Computed values

| Compound | Symmetry | System | Functional | Remark | Result |
|---|---|---|---|---|---|
| TaPtSe₃Te | Cm, no. 8 | two-dimensional (2D) nanosheet, 2 ML | rVV10 | - | cleaving energy 0.47 J/m^2 |
| U₂O₂Te | I4/mmm, no. 139 | - | vdW-DF2 | doubtful: it includes the strain energy of another functional's geometry | heat of formation -2.55 eV/atom |
| Zr₂BTe | P6₃/mmc, no. 194 | point defect Br_{Te}, with 25% bromine | PBEsol+SOC | - | DOS near E_F (about ±0.4 eV) 0.421 states/eV per atom |
| Ti6CuRhPt4 | I4/mmm | - | r²SCAN+SOC | - | atomic volume 14.9 A^3/atom |
| Y2NCl3 | Pbcn | neutral Cl vacancy (8-fold site), 24-atom cell, from the pure elements | SCAN+rVV10 | doubtful: it includes the strain energy of another functional's geometry | defect formation energy 4.73 eV |
| Ca4MgTe4S | Immm | - | PBEsol | - | heat of formation -1.55 eV/atom |
| TiMn₂Ga₃ | Cmmm, no. 65 | (100) surface plane, slab thickness = 3.8 Å | MACE-MPA-0 (machine-learned potential) | - | surface formation energy 1.38 J/m^2 |
| Fe₂Al₃Si | Fd-3m, no. 227 | point defect Ge_{Al}, 1/12 substitution | r2SCAN | - | substitutional energy 0.97 eV |
| Hf₂InTe₄ | P2/m, no. 10 | point defect V_{Te}× (5-fold site), 28-atom supercell | r2SCAN | - | DOS near E_F (about ±0.4 eV) 0.410 states/eV per atom |
| Sc3Pd2Ni | P4/mmm | neutral Ni vacancy, 24-atom cell, from the pure elements | HSE06 | doubtful: it includes the strain energy of another functional's geometry | defect formation energy 1.49 eV |
| Ga₃Al₅P₂As₆ | R3m, no. 160 | point defect Mg_{Al} (site 4 of 5), 1/15 substitution | r²SCAN+D3(BJ) | - | substitutional energy 0.98 eV |
| Hf₅TaAg₂ | P-4m2, no. 115 | - | HSE06 | doubtful: it includes the strain energy of another functional's geometry | enthalpy of mixing ΔH_mix from the Pm-3n end members Ta₃Ag and Hf₃Ag -0.139 meV atom⁻¹ |
| CuMoO₄ | Cmcm, no. 63 | (110) surface plane, slab thickness = 14.4 Å | HSE06 | - | surface formation energy 2.10 J/m^2 |
| Ca4MgAg | P4/mmm | Au substituting for Ag, 1 in 4 | rev-vdW-DF2 | doubtful: it includes the strain energy of another functional's geometry | substitutional energy -1.07 eV |
| ordered Ag₂Te₀.₅S₂.₅ | I4/m, no. 87 | - | WC | - | heat of formation -0.04 eV/atom |
| 2H-TaS₂ | P6₃/mmc, no. 194 | point defect Cl_{S}, 1/16 substitution | rVV10 | - | DOS near E_F (about ±0.4 eV) 0.550 states/eV per atom |
| Ca2Pd2Cu | Immm | - | r2SCAN | - | calculated VBM–CBM gap 0.00 eV |
| TiHf2NbC4 | P2/m | - | HSE12s | - | DOS near E_F (about ±0.4 eV) 0.183 states/eV per atom |
| Bi2TaNbO8 | P2 | - | r²SCANh | - | strong optical absorption onset E_onset at 10 μm⁻¹ 4.089 eV; reflectivity R(λ = 589 nm) 17.81 %; real part of the complex refractive index at 589 nm 2.460; imaginary part of the refractive index at 589 nm 0.000; real part of the complex refractive index at 193 nm 2.627; imaginary part of the refractive index at 193 nm 1.511 |
| VRuNiGa | I-4m2, no. 119 | point defect Fe_{Ni}, 1/8 substitution | r2SCAN | - | lattice parameter a 3.855 Å; c 6.840 Å; average distance from the dopant site to its 12 nearest neighbors 2.635 Å; change in average atomic volume 0.297 % |
| Cd₂HgO₃ | R-3m, no. 166 | (11-20) surface plane, slab thickness = 6.8 Å | r2SCAN | - | CBM depth below vacuum 4.41 eV |
| CdZnSn₂As₄ | I-4, no. 82 | point defect Sn_{As}×, 40-atom supercell | PBEsol | doubtful | total spin moment per cell 0.191 μ_B; largest on-site spin moment 0.027 μ_B |
| MgSbSe2Br | - | (110) film, about 11 Å thick (on the ordered crystal's own axes) | mBEEF | - | ionization potential (IP) 6.17 eV |
| monoclinic Sr₂SiO₄ | - | point defect Ba_{Sr} (8-fold site), 1/8 substitution | r²SCAN+D3(BJ) | - | calculated largest gap near E_F 5.303 eV; calculated HOMO-LUMO energy gap ΔE_HL 5.303 eV |
| Y₂Ir₄RhB₄ | Fmmm, no. 69 | point defect V_{Ir}× (site 2 of 2), vs. pure elements, 33 atoms/cell | r2SCAN | - | defect formation energy 2.89 eV |
| ZnN₂F₂ | C2/m, no. 12 | point defect C_{N}, 1/14 substitution | rVV10 | - | substitutional energy 4.22 eV |
| CaYO₂Cl | C2/m, no. 12 | (010) surface plane, slab thickness = 5.9 Å | PBEsol | - | surface formation energy 0.81 J/m^2 |
| CsRbHCl | R3m, no. 160 | (11-20) surface plane, slab thickness = 6.8 Å | r2SCAN | - | ionization potential (IP) 3.65 eV |
| ZrAuAl₂ | Cmcm, no. 63 | (001) surface plane, slab thickness = 13.4 Å | rMS-RPBEl | doubtful: it includes the strain energy of another functional's geometry | surface formation energy 1.66 J/m^2 |
| CoPtNi₃ | R3m, no. 160 | (11-20) surface plane, slab thickness = 7.7 Å | PBEsol | - | mean NN distance 2.383 Å; slab thickness d between the centres of the outermost atoms 6.754 Å; shortest nearest-neighbor distance 2.295 Å |
| NiCu₄Al₂ | R3m, no. 160 | (11-20) surface plane, slab thickness = 4.0 Å | HSE06 | - | electron work function 4.41 eV |
| Zr₂NbAu | P4/mmm, no. 123 | point defect V_{Nb}×, vs. pure elements, 32 atoms/cell | HSE06 | doubtful: it includes the strain energy of another functional's geometry | defect formation energy 1.80 eV |